Fe2Sb3 (R-3c, #167) / SevenNet-0 (machine-learned potential) (remark: doubtful: it relaxed to a cell whose proportions differ from the given one's by over 8%) / G_Hill: 28.50 GPa / modulus of elasticity (Hill average): 78.27 GPa / stiffness matrix element C11: 132.6 GPa / stiffness matrix element C12: 76.17 GPa / stiffness matrix element C13: 96.02 GPa / stiffness matrix element C33: 125.4 GPa
ZnCu2IrSc4 (R-3m, #166) / PET-OMAD-S (machine-learned potential) / G_Hill: 45.56 GPa / modulus of elasticity (Hill average): 119.0 GPa / stiffness matrix element C11: 174.1 GPa / stiffness matrix element C12: 72.50 GPa / stiffness matrix element C13: 57.77 GPa / stiffness matrix element C33: 194.1 GPa
CuAg6 (R-3, #148) / PET-MAD-S 1.6 (machine-learned potential) / G_Hill: 32.26 GPa / modulus of elasticity (Hill average): 86.73 GPa / stiffness matrix element C11: 150.3 GPa / stiffness matrix element C12: 72.44 GPa / stiffness matrix element C13: 58.51 GPa / stiffness matrix element C33: 156.0 GPa
InAl3AsSb3 (R3m) / SevenNet-l3i5 (machine-learned potential) / G_Hill: 17.95 GPa / modulus of elasticity (Hill average): 47.95 GPa / stiffness matrix element C11: 74.48 GPa / stiffness matrix element C12: 36.13 GPa / stiffness matrix element C13: 33.93 GPa / stiffness matrix element C33: 81.25 GPa
RhCo2Fe (Pnma, #62) / PET-OMat-S (machine-learned potential) / G_Hill: 76.97 GPa / modulus of elasticity (Hill average): 82.78 GPa / energy relative to the I-4m2 phase: 9.97 meV/atom / Voigt-Reuss-Hill Poisson ratio ν_VRH: -0.462 / polycrystalline longitudinal sound velocity: 3.449 km/s / polycrystalline transverse sound velocity: 2.798 km/s
NiPtZr2 (P21/m, #11) / PET-OMat-S (machine-learned potential) / G_Hill: 41.70 GPa / modulus of elasticity (Hill average): 114.4 GPa / Voigt-Reuss-Hill Poisson ratio ν_VRH: 0.371 / polycrystalline longitudinal sound velocity: 4.514 km/s / polycrystalline transverse sound velocity: 2.042 km/s / elastic Debye temperature θD: 261.1 K
InGeTe2 (P4/mmm, #123) / SevenNet-0 (machine-learned potential) / G_Hill: 24.11 GPa / modulus of elasticity (Hill average): 62.44 GPa / stiffness matrix element C11: 80.51 GPa / stiffness matrix element C12: 54.65 GPa / stiffness matrix element C13: 15.03 GPa / stiffness matrix element C33: 126.2 GPa
Ga3Co12Ir (P4/mmm, #123) / SevenNet-0 (machine-learned potential) / G_Hill: 57.73 GPa / modulus of elasticity (Hill average): 156.9 GPa / stiffness matrix element C11: 220.8 GPa / stiffness matrix element C12: 162.8 GPa / stiffness matrix element C13: 169.2 GPa / stiffness matrix element C33: 227.0 GPa
Cu2AgCl4 (P-42m, #111) / PET-MAD-S 1.6 (machine-learned potential) / G_Hill: 3.39 GPa / modulus of elasticity (Hill average): 9.69 GPa / stiffness matrix element C11: 24.71 GPa / stiffness matrix element C12: 23.82 GPa / stiffness matrix element C13: 19.42 GPa / stiffness matrix element C33: 26.40 GPa
Ag5Co6Nb (Cmmm, #65) / SevenNet-l3i5 (machine-learned potential) / G_Hill: 40.94 GPa / modulus of elasticity (Hill average): 111.1 GPa / Voigt-Reuss-Hill Poisson ratio ν_VRH: 0.357 / polycrystalline longitudinal sound velocity: 4.444 km/s / polycrystalline transverse sound velocity: 2.096 km/s / elastic Debye temperature θD: 287.1 K
SnOsVLi (F-43m, #216), on the lattice of LiNbOsSn / optB88-vdW / G_Hill: 26.17 GPa / modulus of elasticity (Hill average): 72.91 GPa / stiffness matrix element C11: 159.5 GPa / stiffness matrix element C12: 90.79 GPa / stiffness matrix element C44: 21.80 GPa
scheelite-type BaMoO4 (I41/a) / PBEsol / G_Hill: 25.19 GPa / modulus of elasticity (Hill average): 66.74 GPa / stiffness matrix element C11: 97.31 GPa / stiffness matrix element C12: 57.51 GPa / stiffness matrix element C13: 45.39 GPa
Ca3Ag2In (P4/mmm) / PET-OMat-S (machine-learned potential) / G_Hill: 18.13 GPa / modulus of elasticity (Hill average): 46.47 GPa / stiffness matrix element C11: 52.20 GPa / stiffness matrix element C12: 22.46 GPa / stiffness matrix element C13: 28.95 GPa / stiffness matrix element C33: 54.90 GPa
MgTe (I4/m) / PBEsol / G_Hill: 8.49 GPa / modulus of elasticity (Hill average): 23.42 GPa / stiffness matrix element C11: 46.23 GPa / stiffness matrix element C12: 24.86 GPa / stiffness matrix element C13: 16.78 GPa
lanthanum yttriate (Imma, #74) / r2SCAN / G_Hill: 60.16 GPa / modulus of elasticity (Hill average): 157.3 GPa / Voigt-Reuss-Hill Poisson ratio ν_VRH: 0.307 / polycrystalline longitudinal sound velocity: 6.041 km/s / polycrystalline transverse sound velocity: 3.187 km/s
Al5P2AsSb2 (I-4m2, #119) / PBEsol / G_Hill: 35.74 GPa / modulus of elasticity (Hill average): 91.34 GPa / stiffness matrix element C11: 125.0 GPa / stiffness matrix element C12: 30.24 GPa / stiffness matrix element C13: 52.12 GPa
Cu3AgCo3 (Imm2, #44) / PET-OMat-S (machine-learned potential) / G_Hill: 49.39 GPa / modulus of elasticity (Hill average): 133.1 GPa / Voigt-Reuss-Hill Poisson ratio ν_VRH: 0.347 / polycrystalline longitudinal sound velocity: 4.798 km/s / polycrystalline transverse sound velocity: 2.322 km/s / elastic Debye temperature θD: 336.5 K
Sr2SnTe3 (P-3m1) / MACE-MPA-0 (machine-learned potential) / G_Hill: 20.98 GPa / modulus of elasticity (Hill average): 52.71 GPa / stiffness matrix element C11: 64.45 GPa / stiffness matrix element C12: 19.70 GPa / stiffness matrix element C13: 26.25 GPa / stiffness matrix element C33: 51.55 GPa
Co2Pd2Ni3 (C2/m) / PET-OMat-S (machine-learned potential) / G_Hill: 73.69 GPa / modulus of elasticity (Hill average): 193.1 GPa / Voigt-Reuss-Hill Poisson ratio ν_VRH: 0.310 / polycrystalline longitudinal sound velocity: 5.217 km/s / polycrystalline transverse sound velocity: 2.736 km/s / elastic Debye temperature θD: 395.6 K
Sn2Ti (Fddd, #70), on the lattice of MoSn2 / PET-OMat-S (machine-learned potential) / G_Hill: 46.32 GPa / modulus of elasticity (Hill average): 118.2 GPa / Voigt-Reuss-Hill Poisson ratio ν_VRH: 0.276 / polycrystalline longitudinal sound velocity: 4.478 km/s / polycrystalline transverse sound velocity: 2.491 km/s / elastic Debye temperature θD: 298.6 K
AlInBSb3 (Cc, #9) / LDA / G_Hill: 36.30 GPa / modulus of elasticity (Hill average): 91.24 GPa / frequency of the highest optical mode at Γ in the computed cell: 554.0 cm-1 / configurational energy relative to the ordered Cm structure containing 71% unlike pairs: 0.721 meV/atom / Voigt-Reuss-Hill Poisson ratio ν_VRH: 0.257 / Vickers hardness HV from an empirical formula: 5.482 GPa
CoTiGe (P63mc, #186) / MACE-MPA-0 (machine-learned potential) / G_Hill: 62.98 GPa / modulus of elasticity (Hill average): 167.1 GPa / energy relative to the P-62m phase: -1.25 meV/atom / Voigt-Reuss-Hill Poisson ratio ν_VRH: 0.327 / polycrystalline longitudinal sound velocity: 5.897 km/s / polycrystalline transverse sound velocity: 2.993 km/s
BiPbSe2F (P4/nmm, #129) / SevenNet-l3i5 (machine-learned potential) / G_Hill: 15.27 GPa / modulus of elasticity (Hill average): 41.13 GPa / stiffness matrix element C11: 78.52 GPa / stiffness matrix element C12: 45.68 GPa / stiffness matrix element C13: 27.92 GPa / stiffness matrix element C33: 54.98 GPa
dinickel germanide (P-62m, #189) / MACE-MPA-0 (machine-learned potential) (remark: doubtful: it relaxed to a cell whose proportions differ from the given one's by over 8%) / G_Hill: 63.09 GPa / modulus of elasticity (Hill average): 168.9 GPa / stiffness matrix element C11: 274.4 GPa / stiffness matrix element C12: 147.0 GPa / stiffness matrix element C13: 144.1 GPa / stiffness matrix element C33: 188.8 GPa
AuTa4 (Fmmm, #69) / EAM (force field) (remark: doubtful: it relaxed to a cell whose proportions differ from the given one's by over 8%) / G_Hill: 50.59 GPa / modulus of elasticity (Hill average): 137.9 GPa / Voigt-Reuss-Hill Poisson ratio ν_VRH: 0.363 / polycrystalline longitudinal sound velocity: 3.744 km/s / polycrystalline transverse sound velocity: 1.735 km/s / elastic Debye temperature θD: 221.2 K
Ni9Ir2Cr (P4/mmm, #123), on the lattice of CrFe2Ni9 / SevenNet-l3i5 (machine-learned potential) / G_Hill: 98.92 GPa / modulus of elasticity (Hill average): 265.1 GPa / stiffness matrix element C11: 358.1 GPa / stiffness matrix element C12: 239.3 GPa / stiffness matrix element C13: 235.7 GPa / stiffness matrix element C33: 351.6 GPa
GaInCu2Se2Te2 (C2, #5) / SevenNet-l3i5 (machine-learned potential) / G_Hill: 19.53 GPa / modulus of elasticity (Hill average): 52.07 GPa / Voigt-Reuss-Hill Poisson ratio ν_VRH: 0.333 / polycrystalline longitudinal sound velocity: 3.719 km/s / polycrystalline transverse sound velocity: 1.862 km/s / elastic Debye temperature θD: 208.1 K
ZrSrSO6 (P312, #149) / PET-OMat-S (machine-learned potential) / G_Hill: 45.92 GPa / modulus of elasticity (Hill average): 119.7 GPa / stiffness matrix element C11: 237.8 GPa / stiffness matrix element C12: 124.8 GPa / stiffness matrix element C13: 43.08 GPa / stiffness matrix element C33: 113.9 GPa
Ni7Ti (P-6m2, #187), on the lattice of VNi7 / PBEsol / G_Hill: 89.85 GPa / modulus of elasticity (Hill average): 240.6 GPa / stiffness matrix element C11: 376.5 GPa / stiffness matrix element C12: 198.8 GPa / stiffness matrix element C13: 164.3 GPa / stiffness matrix element C33: 434.0 GPa
Zr2Ta2Ge3 (C2/m) / PET-OMAD-S (machine-learned potential) / G_Hill: 55.09 GPa / modulus of elasticity (Hill average): 146.5 GPa / Voigt-Reuss-Hill Poisson ratio ν_VRH: 0.330 / polycrystalline longitudinal sound velocity: 4.626 km/s / polycrystalline transverse sound velocity: 2.333 km/s / elastic Debye temperature θD: 297.9 K
GaRu3Cr2 (P4/mmm, #123) / SevenNet-0 (machine-learned potential) / G_Hill: 50.41 GPa / modulus of elasticity (Hill average): 141.5 GPa / stiffness matrix element C11: 298.3 GPa / stiffness matrix element C12: 206.0 GPa / stiffness matrix element C13: 216.8 GPa / stiffness matrix element C33: 338.8 GPa
PbSnCu5 (P4/mmm, #123) / PET-OMat-S (machine-learned potential) / G_Hill: 16.44 GPa / modulus of elasticity (Hill average): 46.16 GPa / stiffness matrix element C11: 88.19 GPa / stiffness matrix element C12: 81.79 GPa / stiffness matrix element C13: 65.54 GPa / stiffness matrix element C33: 123.0 GPa